Al₂O₃ (amorphous, 7.2 surface OH per nm²), C atom (in C3H9Si; bonded to 3 H and Si; one of 3 alike) of reacted SiMe3Cl (split into C3H9Si (on O) and Cl (with no bond to the surface)), θ = 0.90 nm⁻²; r2SCAN ΔSCF on r2SCAN+rVV10 geometries (remark: not checked against measurements; one small patch, and a learned potential made the glass; the surface is metastable, as it has a lower form; other products may be lower); C 1s core-electron binding energy shift (ΔCEBE) from the C site with 3 H and one Si as bonded neighbours in an isolated SiMe3Cl molecule -0.99 eV; initial-state part of the C 1s shift (relative to C bonded to 3 H and Si in gaseous SiMe3Cl) -0.35 eV; final-state (screening) part of the C 1s shift (relative to C bonded to 3 H and Si in gaseous SiMe3Cl) -0.64 eV
unpassivated Si(100) with a p(2×2) asymmetric-dimer structure compared to a-SiO₂ with 4.1 OH sites per square nanometer, initial uptake of SiH4 with no inhibitor, precursor supplied at 10 Pa; transition-state theory on r2SCAN+rVV10 (no better than guessing on published processes) (remark: this method missed its lab check on sticking probabilities; first steps on ideal surfaces, not a film's selectivity; one patch of a glass that a learned potential made; the slab has a lower form; this approach missed its lab check on selectivity); Δlog₁₀(uptake rate) at 400 °C (bare Si minus SiO₂) 9.9; Δlog₁₀(uptake rate) at 500 °C (bare Si minus SiO₂) 8.7; Δlog₁₀(uptake rate) at 600 °C (bare Si minus SiO₂) 7.0
tantalum (No. 229), free-standing [111] nanowire (d = 1.24 nm), longitudinal transport at 300 K, 19 atoms per period; PBEsol on rescaled r2SCAN geometries (remark: not checked against measurements; functionals differ widely on its moments); ballistic electrical conductance for a chemical potential shift of -0.2 eV 12.3 G₀; ballistic electrical conductance for a chemical potential shift of -0.1 eV 15.9 G₀; ballistic electrical conductance for a chemical potential shift of +0.1 eV 14.0 G₀; ballistic electrical conductance for a chemical potential shift of +0.2 eV 12.0 G₀
aqueous cleavage of the Si-Cl bond of Si(OSiH3)2(OH)-Cl (a cluster model of SiO2 with leftover Cl) by water, associative reaction in pure water with 3 more waters included explicitly; ωB97M-V/C-PCM//B3LYP-D4 (remark: this method missed its lab check); G_rel of the reactant complex (RC) at 25 °C, with the infinitely separated reactants set to zero 16.2 kJ mol⁻¹; ΔG‡(TS1) vs. separated reactants (Si–O formation, 25 °C) 43.6 kJ mol⁻¹; Gibbs free energy of the intermediate (adduct) relative to the separated reactants at 25 °C 27.7 kJ mol⁻¹; G_rel of the second TS (Si–Cl bond rupture with 2 H transfers, 25 °C, isolated reactants = 0) 26.4 kJ mol⁻¹; product-complex free energy at 25 °C, referenced to the free reactants -18.9 kJ mol⁻¹
CHCHCC adsorbed on Si-terminated CoSi2(111); r2SCAN+rVV10//rev-vdW-DF2 (remark: the same calculation in rev-vdW-DF2 missed its lab check); formation energy w.r.t. CH₄(g) + H₂(g) 6.46 eV
Al(N(CH3)2)2 adsorbed on Al-terminated θ-CuAl2(001); RPBE//rev-vdW-DF2 (remark: the same calculation in rev-vdW-DF2 missed its lab check); energy of formation from Al(s), CH₄(g), NH₃(g) and H₂(g) 3.54 eV
calcium-doped HfO₂, monoclinic P21/c polymorph, 6.25% cation-site substitution, 3.12% of O sites vacant as compensation, zero stress, one Hf₃₀Ca₂O₆₂ special quasirandom structure (SQS); DFT (LDA) (remark: not checked against measurements); energy relative to the polar orthorhombic Pca2_1 phase -31.8 meV per formula unit
iridium (No. 225), hop of a single Mg impurity into an adjacent Ir vacancy, 2.72 Å hop along (0, 0.5, 0.5) in fractional coordinates; PBEsol + a wind-force scattering model (remark: the same calculation in r2SCAN missed its lab check; its sign is often wrong in transition metals); electromigration wind-force coefficient K, Z*_wind × ρ, with j parallel to the jump vector (negative = force in the direction of electron flow) 28 μΩ cm
a-InGaZnO₄ cooled at a rate of 270 × 10¹² K/s, O atom (of a hydroxyl; neighbours Ga at 1.86 Å (which has 4 O), In at 2.20 Å (5 O); H at 0.967 Å; 0.97 Å from the defect) at interstitial H (charge -1; as a hydroxyl; nearest metals Ga at 2.5 Å, In at 2.7 Å, Zn at 3.0 Å, In at 3.4 Å and In at 3.5 Å); DFT (r2SCAN) (remark: not checked against measurements; a learned potential made the glass; it may ionize in a larger cell; metals trap two of the electrons, and in HSE06 such forms are almost never as stable as charge +1; without the cell's charged background, about 0.2 eV higher per unit of positive charge; with the core hole its sign may differ); O 1s BE shift (initial state only) vs. mean O BE of the defect-free film 1.14 eV; initial-state oxygen 1s core-electron binding energy minus that of the same atom without the defect 1.73 eV
H-covered Ge(001)-2×1, with one Ga atom as the first atom's partner in its dimer, reaction H* + H* → H2(g) (recombinative desorption) at neighbouring atoms of two dimers in one row (Ge-H and Ge-H), no H on Ga, 2.56 nm² cell; RPBE//r2SCAN+rVV10 (remark: r2SCAN+rVV10 missed its lab check on barriers); E_a 1.38 eV; reverse barrier from the adsorbed products 0.43 eV
gas-phase reaction GaMe → Ga + Me; a collision-limit estimate on ωB97M(2)//PBE0-D3(BJ) (remark: not checked against measurements); maximum possible log10 k∞ at 200 °C, k∞ in s⁻¹ -13.3; maximum possible log10 k∞ at 300 °C, k∞ in s⁻¹ -8.2; maximum possible log10 k∞ at 400 °C, k∞ in s⁻¹ -4.6
gaseous SiMe2(NMe2)2, name: bis(dimethylamino)dimethylsilane; ωB97M-V without VV10//ωB97X-D3(BJ) (remark: not checked against measurements); average static electronic dipole polarizability 17.6 Å³
alpha-gallium oxide (No. 167), N-for-O substitution (N_O), q = -1, defect density 1×10²⁰ cm⁻³, without phonon-carrier scattering, orientational average; PBEsol (partly with r2SCAN force constants) + T-matrix and Boltzmann transport (remark: the same calculation in r2SCAN missed its lab check on dopants that give free carriers; the defect's scattering is probably a little low); phonon thermal conductivity at 300 K with defect-induced force-constant changes but no mass difference 14.9 W m⁻¹ K⁻¹
gas-phase reaction CH3C(NH)NH2 → CH2C(NH)NH2 + H; CCSD(T)//PBE0-D3(BJ) (remark: not checked against measurements); enthalpy of reaction at 298 K 399.7 kJ mol⁻¹
reaction 3 [Al(N(CH3)2)3]2(g) + Ru(tmm)(CO)3(g) → RuAl6(s) + 53/6 HN(CH3)2(g) + 55/6 CH3NCH2(g) + 4/3 CH3CCH(g) + 3 CO(g) + 1/2 H2(g), tmm: trimethylenemethane; ωB97M(2) with measured sublimation enthalpies and rev-vdW-DF2's formation energy of the solid (remark: the same calculation in ωB97M-V missed its lab check); enthalpy of reaction at 298 K 23.37 eV
ligand dissociation step Al(CH₃CH(CH₂)CH₃)(CH₃)_ads → Al(CH₃CH(CH₂)CH₃)_ads + CH₃_ads on the Al-terminated Al₃Ta(110) slab; r2SCAN+rVV10//rev-vdW-DF2 (remark: this method puts whole depositions too far uphill); ΔE of reaction with adsorbates at infinite separation 0.38 eV
amorphous SiCN:H dielectric whose H atomic fraction is 39% (represented by Si₃₆N₂₂C₂₈H₅₄), reaction Si-H + NH3 → Si-NH2 + H2 of one molecule with one Si-H bond, single representative site, d(Si–H) = 1.47 Å, attacked Si coordination: 1 H + 3 N, leaving H coordination: 1 Si; rev-vdW-DF2 on r2SCAN+rVV10 geometries (remark: the same calculation in r2SCAN+rVV10 missed its lab check on reaction energies; the glass is a bond-switching model); energy of reaction (referenced to the free gas and pristine glass, with the byproduct desorbed to the gas phase, negative when favorable) -0.32 eV
amorphous mixed oxide of indium, gallium and zinc in the atomic proportions 2:1:2, Zn atom (bonded to 4 O; 3.88 Å from the defect) at an O vacancy (charge 0; the missing O was bonded to 3 In and 1 Ga; nearest metals Ga at 1.6 Å, In at 1.9 Å, In at 2.4 Å, In at 2.4 Å and Ga at 3.5 Å); HSE06 on r2SCAN geometries (remark: such values missed their lab check; a learned potential made the glass); zinc-67 quadrupolar coupling C_Q 18.6 MHz
Mn at the Cu(111)/TaN(0001) coincidence interface with N-terminated WC-type TaN, interfacial solute density of one atom per 0.66 nm², 4:3 surface cells in coincidence at 30°, TaN side strained by -0.6% and -0.6%; DFT (r2SCAN) (remark: not checked against measurements; an idealized interface, with no sites tried inside the TaN; the fracture surfaces are metastable); free-surface segregation energy of a solute from a substitutional site in bulk Cu to the TaN fracture surface (negative if bound) -1.68 eV
Cu substituting for Ru at the Σ3 (112)[1-10] symmetric tilt grain boundary in CsCl-type RuAl, one solute atom per 0.87 nm²; DFT (PBEsol) (remark: not checked against measurements); energy change on moving the solute from a substitutional site in bulk RuAl to the most stable segregation site -0.15 eV
Cu2O(100) with 5.6 bridging OH per nm² (a model of copper's native oxide), reaction MoO2Br2 → MoO2Br* + Br* (with one of the surface's OH pulled off it and onto the Mo), 1.43 nm² cell, gas at 10 Pa; transition-state theory on rev-vdW-DF2//r2SCAN+rVV10 (remark: this method missed its lab check on sticking probabilities); lg(k_rev/s⁻¹), T = 250 °C 3.6
polar orthorhombic (Pca21) ZrO₂ with Al on 6.25% of the cation sites and compensating vacancies on 1.56% of the O sites, in-plane lattice fixed to the polar phase's (001) plane at -1% biaxial strain, most stable orientation of this phase, one Zr₃₀Al₂O₆₃ special quasirandom structure; DFT (PBEsol) (remark: not checked against measurements); shortest edge length of the pseudo-cubic unit cell 4.983 Å; intermediate pseudocubic lattice parameter 5.088 Å; longest pseudocubic axis 5.188 Å
ZrO₂:Si (Pca2₁, Si on 6.25% of cation sites), (001) growth plane, -2% biaxial strain, disorder represented by a single quasi-random Zr₃₀Si₂O₆₄ supercell; DFT (PBEsol) (remark: not checked against measurements); ε_r^S (static, mean) 30.1; low-frequency dielectric constant along the growth direction at constant strain 39.5; direction-averaged optical permittivity 5.42; static dielectric constant along the long a axis at fixed strain 20.6; b-axis static k value at fixed strain 30.2; static dielectric constant along the polar c axis at fixed strain 39.5
amorphous In-Ga oxide (In:Ga = 3:1), In atom (bonded to 6 O; 4.00 Å from the defect) at an O vacancy holding one H (charge -1; as H on metal; the missing O was bonded to 2 In and 1 Ga; nearest metals In at 2.0 Å, In at 2.0 Å, In at 3.4 Å, In at 3.4 Å and In at 3.5 Å); DFT (r2SCAN) (remark: not checked against measurements; a learned potential made the glass; metals trap two of the electrons, and in HSE06 such forms are almost never as stable as charge +1; without the cell's charged background, about 0.2 eV higher per unit of positive charge; with the core hole its sign may differ); In 1s BE shift (initial state only) vs. mean In BE of the defect-free film 0.06 eV; initial-state indium 1s core-electron binding energy minus that of the same atom without the defect 0.01 eV
C(CHCH₃)CHCHCHCH ring adsorbed on Rh(111); detailed balance with unit sticking on rev-vdW-DF2 (remark: this method missed its lab check on binding energies); log10 of the desorption rate constant in s⁻¹ at 200 °C -19.2; log10 of the desorption rate constant in s⁻¹ at 300 °C -12.5; log10 of the desorption rate constant in s⁻¹ at 400 °C -7.9
the gas-phase dissociation CuCp(PH3) → CuCp + PH3; r2SCAN-D4//ωB97X-D3(BJ) (remark: not checked against measurements); bond dissociation energy (BDE) at 0 K 2.18 eV
gaseous NiCl2, name: nickel dichloride; ωB97X-D3(BJ); Ni–Cl interatomic distance (central atom to ligand) 2.065 Å; Cl–Ni–Cl angle 180 degrees
formation of the NiCl₂⁻ product ion from gas-phase NiCl₂(PH₃)⁻ by PH₃ loss; ωB97M-V//ωB97X-D3(BJ) (remark: not checked against measurements); reaction energy for dissociation at 0 K 0.34 eV
the reaction cyclo[C(CH2CH3)(SiI3)CHCHCHCH]* → cyclo[C(CH2CH3)(SiI2)CHCHCHCH]* + I* on Ni/Si-terminated NiSi(111); r2SCAN+rVV10//rev-vdW-DF2 (remark: not checked against measurements); ΔE of reaction with adsorbates at infinite separation -1.95 eV
V_O + NH complex near the a-HfO₂/a-In₂O₃ interface, z = 2.4 Å into amorphous In₂O₃, with z = 0 at interface 1; DFT (r2SCAN) (remark: one site in one model; one charge is only metastable; the glass itself may hold the carrier; the passivant doesn't stay bonded at the defect; includes a wider rearrangement of the stack; its depth differs with its charge; the same calculation in HSE06 missed its lab check); +2/+1 trap level above the valence band edge of amorphous In₂O₃ 1.18 eV
interstitial hydrogen in amorphous indium gallium zinc oxide (In:Ga:Zn = 1:4:1), hydroxyl form, q = +1, O bound to Ga/In at 1.85/2.11 Å, next-closest O to H 1.55 Å away; DFT (r2SCAN) (remark: a learned potential made the glass; this method's wavenumbers just missed their lab check); O-H stretching vibration wavenumber without anharmonic correction 2662 cm^-1; d(O–H) 1.020 Å; QTAIM charge of H 0.63 e
the aqueous cleavage of the Si-Si bond of SiH2-Si on an edge of a ten-atom cage cut from silicon and capped with H, as on a (100) face (a cluster model of silicon) by OH⁻, 3 further explicit waters, etchant at 1 mol/L, associative path; ωB97M-V/SMD//B3LYP-D4 (remark: this method missed its lab check); Gibbs energy of activation at 25 °C taken as the largest increase from the reactants or any preceding minimum 50.3 kJ mol⁻¹; log₁₀(k_TST/s⁻¹) per bond (25 °C, [etchant] = 1 M) 4.0; log10 of the bimolecular Eyring rate constant per bond (L mol⁻¹ s⁻¹, 25 °C, dilute limit) 4.0